{"formula": "non-crystalline SiO₂ with 4.1 surface OH groups per square nanometer", "case": "reaction O-[C4H12NSi]* + Hf(OiPr)4 → O-Hf(OiPr)3* + [C4H12NSi]OiPr (Hf(OiPr)4 = tetraisopropoxohafnium) at a full inhibitor layer of bis(dimethylamino)dimethylsilane (bound by SiMe2(NMe2)2 + H* → SiC4H12N* + C2H7N; 2.1 per nm²), in-plane cell area 1.45 nm²", "xc": "r²SCAN+rVV10", "remark": "an unconfirmed saddle; one patch of a glass that a learned potential made; the slab has a lower form", "transition-state Si-O distance of the reacting pairs, shorter of the two [Å]": 1.75, "longer of the two reacting Si-O distances at the TS [Å]": 2.03, "transition-state Hf-O distance of the reacting pairs, shorter of the two [Å]": 2.32, "longer of the two reacting Hf-O distances at the TS [Å]": 2.38}